Calculated properties

the reaction cyclo[C(C)CCHCHCHCH]* → CCHCHCHCHCC* on Ru(10-15) | harmonic transition-state theory on RPBE//rev-vdW-DF2 | log₁₀ of the forward rate constant kf (s⁻¹) at 200 °C 4.7 | log₁₀ of the forward rate constant kf (s⁻¹) at 300 °C 6.2 | log₁₀ of the forward rate constant kf (s⁻¹) at 400 °C 7.3 | log10 kb(300 °C) in s⁻¹, backward reaction 5.9
Ru–Sn pair (neutral atoms, isolated), state: lowest found, energy reference: free atoms | scalar-relativistic LDA (remark: not checked against measurements) | energy relative to the separated atoms at R = 1.4 Å 40.07 eV | energy relative to the separated atoms at R = 1.5 Å 24.48 eV | energy relative to the separated atoms at R = 1.6 Å 14.20 eV | energy relative to the separated atoms at R = 1.8 Å 2.639 eV | energy relative to the separated atoms at R = 2 Å -2.320 eV | energy relative to the separated atoms at R = 2.2 Å -4.073 eV
S_Sc substitutional defect at the coincidence-site interface of Al3Sc(111) and N-terminated WC-structured TaN(0001), one solute atom per 0.87 nm², with TaN strained -1.6% and -1.6% to fit a 1:4 surface-cell match at 0° rotation | GGA-PBEsol (remark: the same calculation in r2SCAN missed its lab check; an idealized interface, with no sites tried inside the TaN; the conductor would break within itself first; the fracture surfaces are metastable) | Rice-Wang change in cleavage work per impurity atom (negative when embrittling), impurity left on the Al3Sc side of the cleaved interface -0.85 eV
a-Al2O3 (7.2 OH/nm²), reaction Mo(CO)6 → Mo(CO)5* + CO at a full inhibitor layer of iodoethane (bound by EtI + H* → C2H5* + HI; 4.5 per nm²), less one molecule per cell,, 1.11 nm² supercell, gas pressure 10 Pa | transition-state theory on HSE06-D3(BJ)//r²SCAN+rVV10 (remark: not checked against measurements; an unconfirmed saddle; one patch of a glass that a learned potential made; the slab has a lower form; with estimated vibrations) | Arrhenius activation energy at 250 °C, relative to the adsorbed state 1.35 eV | log10(k/s⁻¹) from the adsorbed state at 250 °C -0.9 | base-10 logarithm of the reverse rate coefficient in s⁻¹ at 250 °C 10.0 | log10 of the reaction probability per surface collision at 250 °C -12.5
gaseous RhF, name: rhodium monofluoride | B2GP-PLYP-D3(BJ)//ωB97X-D3(BJ) (remark: not checked against measurements; a ground state's spin is unsure) | electron affinity (adiabatic) 1.27 eV
removal of one fluorine atom from an isolated PHF2 molecule to leave PHF | r²SCAN-D4//ωB97X-D3(BJ) (remark: not checked against measurements) | bond dissociation energy at 0 K 5.09 eV
isolated slab with 6 metal-atom layers built from bulk P42/nmc HfO2 in the (110) orientation, top and bottom surfaces each with 1 H2O added per 26 Å², Miller indices of the 3.6 × 3.6 × 5.2 Å cell | PBEsol on r²SCAN+rVV10 geometries (remark: not checked against measurements) | energy of the uncleaved crystal above the bulk monoclinic phase (space group P21/c) 134.8 meV per cation
amorphous In-Ga mixed oxide with a molar In-to-Ga ratio of 1:2, Ga atom (with a share of the trapped electrons; neighbours O at 1.90, 1.92 and 1.94 Å; nearest metal Ga at 2.42 Å; 1.83 Å from the defect) at an O vacancy (charge 0; the missing O was bonded to 4 Ga; nearest metals Ga at 1.8 Å, Ga at 2.1 Å, Ga at 2.3 Å, Ga at 2.3 Å and Ga at 3.2 Å) | r²SCAN (remark: not checked against measurements; a learned potential made the glass; with the core hole its sign may differ) | ΔEB(Ga 1s, initial state) with respect to the pristine-film Ga average 0.25 eV | initial-state chemical shift of the Ga 1s XPS binding energy from the same atom's defect-free value 0.19 eV
polar orthorhombic (Pca21) Hf0.5Zr0.5O2 with La on 6.25% of the cation sites and compensating vacancies on 1.56% of the O sites, stress-free, one quasi-random Hf15Zr15La2O63 cell, lowest unconstrained path found for polarization reversal in 32 formula units | HSE06 on r²SCAN+rVV10 geometries | calculated VBM–CBM gap (at the transition state) 5.2 eV
Cu2O(100) slab with 5.6 bridge-bonded OH per nm² (native Cu oxide model), reaction RuCpEt(CO)2 → Ru(C5H5)(CO)2* + Et* (RuCpEt(CO)2 = dicarbonyl(cyclopentadienyl)(ethyl)ruthenium), 1.43 nm² supercell, gas pressure 10 Pa | transition-state theory on rev-vdW-DF2//r²SCAN+rVV10 (remark: this method missed its lab check on sticking probabilities; the saddle covers only part of the step; with estimated vibrations) | log10(k/s⁻¹) from the adsorbed state at 250 °C 0.0
SrPd5 [P6/mmm], r2SCAN structure | r²SCAN with spin–orbit coupling + Boltzmann transport with a constant mean free path (remark: not checked against measurements) | orbital MR (B ⊥ I, Bλ = 100 T nm, three-axis average) 1.9 % | orbital MR (B ⊥ I, Bλ = 1000 T nm, three-axis average) 44 % | ordinary (orbital) longitudinal magnetoresistance averaged over three axes at a field–mean-free-path product of 100 T nm 0.92 % | ordinary (orbital) longitudinal magnetoresistance averaged over three axes at a field–mean-free-path product of 1000 T nm 17 %
gas-phase electron-impact dissociative ionization e + S2F2 → SSF⁺ + F + 2e, parent molecule: disulfur difluoride | PBE0-D3(BJ)//ωB97X-D3(BJ) (remark: not checked against measurements) | thermodynamic energy threshold E_thr at 0 K 12.46 eV